Calculated properties

formula	space group	system	functional	remark	result
the gas-phase dissociative electron attachment e⁻ + ZrF2(OH)2 → ZrF2(OH) + OH⁻	-	-	PBE0-D3(BJ)//ωB97X-D3(BJ)	not checked against measurements	thermodynamic threshold (T = 0 K) 3.76 eV
O–Ir pair (neutral atoms, isolated)	-	lowest state found, V(r)/(Z_1Z_2e²/4πε_0r)	scalar-relativistic r²SCAN	not checked against measurements; lacks spin-orbit coupling, which matters here	screening function of the repulsive pair potential at 1.4 Å -0.000310; screening function of the repulsive pair potential at 1.5 Å -0.000694
GaN	-	Si_N center, -1 charge state, 1 × 10²⁰ defects per cm³, excluding scattering by free carriers, isotropic average	r²SCAN + T-matrix and Boltzmann transport	this method missed its lab check on dopants that give free carriers; the defect's scattering is probably a little low; the change in the bonds probably reaches beyond the atoms calculated	lattice thermal conductivity (LTC) at T = 200 K 195 W/m·K; lattice thermal conductivity (LTC) at T = 400 K 100 W/m·K; lattice thermal conductivity (LTC) at T = 600 K 70.7 W/m·K
monoclinic (P21/c) Hf0.5Zr0.5O2 with La on 3.12% of the cation sites, Ga on 3.12% of the cation sites and compensating vacancies on 1.56% of the O sites	-	stress-free, one quasi-random Hf15Zr15LaGaO63 cell	r²SCAN+rVV10	-	average clamped static dielectric constant 19.1; minimum principal value of the static relative permittivity tensor at fixed strain 16.1; intermediate principal static dielectric constant at constant strain 20.1; greatest principal value of the static relative permittivity tensor at zero strain change 21.1
substitutional Mn on the Al site at the Σ3 (111)[1-10] symmetric tilt grain boundary of CsCl-type RhAl	-	one segregated atom for every 0.61 nm² of boundary	PBEsol	not checked against measurements; the fracture surfaces are metastable	ΔW_sep per solute atom (Rice-Wang), solute at the most stable site of either fracture surface, negative for embrittlement 0.19 eV
amorphous In-Ga-Zn-O (In:Ga:Zn = 1:4:1)	-	In atom (bonded to 5 O; 2.66 Å from the defect) at interstitial H (charge +1; as a hydroxyl; nearest metals Ga at 2.4 Å, Ga at 2.5 Å, Ga at 2.6 Å, Ga at 2.6 Å and In at 2.7 Å)	HSE06 on r²SCAN geometries	such values missed their lab check, which had only other elements; a learned potential made the glass	¹¹⁵In NQCC (C_Q) -239 MHz
gas-phase reaction Zr(NMe2)(OiPr)3 → Zr(OiPr)3 + NMe2	-	-	a collision-limit estimate on ωB97M-V//PBE0-D3(BJ)	not checked against measurements	upper bound on log10(k∞/s⁻¹) at 200 °C -18.6; upper bound on log10(k∞/s⁻¹) at 300 °C -11.7; upper bound on log10(k∞/s⁻¹) at 400 °C -6.9
gaseous NF2Br	-	name: bromodifluoroamine	r²SCAN-D4//ωB97X-D3(BJ)	not checked against measurements; not a one-electron transition, so may not be a spectrum's first strong band	vertical detachment energy (VDE) of the anion as a loosely bound fragment complex 3.44 eV
α-Al2O3	R-3c	Ca_Al–H_i pair, defect charge +2, C1 point symmetry	r2SCAN	-	H–O bond length at the defect 0.988 Å; H···A distance (A = nearest acceptor faced by the defect H, here O) 1.766 Å; total magnetic moment (spin contribution) 2 μ_B
polar AbA BcB configuration of parallel bilayer WS2	-	stacking written from the bottom layer up, anion sites capitalized	optB86b-vdW	not checked against measurements	change in electrostatic potential from the bottom vacuum to the top vacuum -57.2 mV; interlayer shear frequency ω_S in the rigid-layer model 17.2 cm-1; layer-breathing mode (LBM) frequency for rigid layers 29.1 cm-1; energy spacing between the highest and second-highest valence bands at K 64 meV; difference in mean electrostatic potential at the atomic sites (upper layer minus lower) -56.3 mV
gas-phase ligand exchange between Co(TMEDA)Cl2 and Si2H6 to give CoH(TMEDA)Cl and SiH3SiH2Cl	-	tmeda: tetramethylethylenediamine	PW6B95-D3(BJ)//ωB97X-D3(BJ)	not checked against measurements; the saddle lies below the separated products	H(TS) − H(separated reactants) at 298 K on the quartet path 87.6 kJ mol⁻¹
pristine Ru(0001)	-	C atom (bonded to H and 2 C; one of 3 alike) of intact adsorbed benzene, adsorbed at an areal density of 0.99/nm²	PBEsol ΔSCF on r²SCAN+rVV10 geometries	not checked against measurements	core-level C 1s binding-energy shift (relative to C bonded to H and 2 C in gaseous C6H6, after adding the adsorbate-free surface's work function) -0.63 eV
4H-SiC	P63mc	F on C's site, 4H polytype, charge 0, spin 1/2, on the quasi-cubic site of C, about Cs symmetry, nucleus: Si with 4 C at 1.88 to 1.89 Å, 4.93 Å from the atom with the most spin, mean of 2 alike	r²SCAN on HSE06 geometries	-	local spin population from Voronoi analysis 0.009 electrons
full-Heusler LuPd2Sn	-	r2SCAN-relaxed structure	r²SCAN + SOC	-	resistivity–mean free path product, constant-λ approximation 13.9 ×10⁻¹⁶ Ω m²
normal-density amorphous SiO2 generated by bond switching	-	reaction Si-O + H2O → Si-OH + H-O of one molecule with one Si-O bond, local geometry of one site selected for a low transition state: Si–O 1.62 Å, Si–O–Si 122°, 4 O nearest neighbours at the attacked Si, 2 Si at the leaving O	rev-vdW-DF2 on r²SCAN+rVV10 geometries	the same calculation in r2SCAN+rVV10 missed its lab check on reaction energies; the glass is a bond-switching model; the attacked bond doesn't fully break	E(product) − E(empty glass) − E(free molecule) -0.03 eV
Mg2Rh	I4/mmm	-	PBEsol + Boltzmann transport	the same calculation in r2SCAN missed its lab check	ρ_ph along the a axis at 373 K 8.87 μΩ·cm; ρ_c(373 K), phonon-limited 6.55 μΩ·cm; direction-averaged phonon-limited resistivity at 373 K 7.93 μΩ·cm
polar orthorhombic (Pca21) ZrO2 with La on 6.25% of the cation sites, Ga on 6.25% of the cation sites and compensating vacancies on 3.12% of the O sites	-	stress-free, one quasi-random Zr28La2Ga2O62 cell, single domain, axis 1 the long one and 3 along the polarization as counted from fluorite	r2SCAN	not checked against measurements; the polar phase is strongly distorted	elastic modulus C44 51 GPa; elastic modulus C55 38 GPa; elastic modulus C66 63 GPa
amorphous HfO2 surface with an OH density of 6.7 nm⁻²	-	reaction O-H* + HfCp2Cl2 → O-Hf(C5H5)2Cl* + HCl (HfCp2Cl2 = dichlorobis(cyclopentadienyl)hafnium) at a full inhibitor layer of butanethiol (bound by BuSH + OH* → C4H9S* + H2O; 3.3 per nm²), less one molecule per cell,, 1.19 nm² supercell, gas pressure 10 Pa	transition-state theory on ωB97M-V//r²SCAN+rVV10	not checked against measurements; from a constrained structure, not a true saddle; one patch of a glass that a learned potential made; with estimated vibrations	log10 of the site-normalised net rate (s⁻¹) at 150 °C, parallel reactions not considered 4.1; log10 of the site-normalised net rate (s⁻¹) at 250 °C, parallel reactions not considered 3.9; log10 of the site-normalised net rate (s⁻¹) at 350 °C, parallel reactions not considered 3.6
initially bare Si(100), with buckled dimers (p(2×2)), then modified (added HCl: 3.4 per nm²)	-	recoil ejection of Cl from the surface, kick along the outward normal to the Cl atom, which has 1 Cl-Si bond to the surface and is outermost, 1.18 nm² cell at 0 K, one trajectory after a recoil of 5.032 eV	r²SCAN molecular dynamics	-	elevation of Cl relative to its starting height at an elapsed time of 10.18 fs 0.51 Å; elevation of Cl relative to its starting height at an elapsed time of 22.54 fs 1.04 Å; elevation of Cl relative to its starting height at an elapsed time of 37.94 fs 1.57 Å; elevation of Cl relative to its starting height at an elapsed time of 55.54 fs 2.02 Å; elevation of Cl relative to its starting height at an elapsed time of 79.74 fs 2.52 Å; elevation of Cl relative to its starting height at an elapsed time of 108.34 fs 3.00 Å
gaseous Zn(NEtMe)2	-	name: bis(ethylmethylamido)zinc	ωB97X-D3(BJ)	-	E_ZPE 6.007 eV
ZrO2:(Al,Ta) in the polar Pca2₁ phase, on 3.12% and 3.12% of cation sites respectively	-	cell relaxed to zero stress, single Zr30AlTaO64 SQS, all units switched together via the tetragonal structure	HSE06 on r²SCAN+rVV10 geometries	-	calculated band-gap energy (at the transition state) 5.46 eV
Cu2O	Pn-3m	interstitial Li	r2SCAN	-	Bader charge of the Li atom in charge state +1 0.90 e; Bader charge of the Li atom in charge state 0 0.89 e
HfO2:(Al,Ta) in the polar Pca2₁ phase, on 12.5% and 12.5% of cation sites respectively	-	relaxed lattice parameters and positions (zero stress), one Hf24Al4Ta4O64 SQS, no configurational averaging	LDA	not checked against measurements	average high-frequency dielectric constant ε_∞ 5.14
AlN(10-10), with one F on each top Al and one H on each top N, after adsorbing 4.3 HF per nm²	-	removal of one surface atom as NH3(g), 0.93 nm² surface cell	HSE06//r²SCAN+rVV10	not checked against measurements; a rebuilt layer, which a real surface needn't reach; an upper bound	minimum removal energy over the sites sampled, any ligands coming from the surface 1.51 eV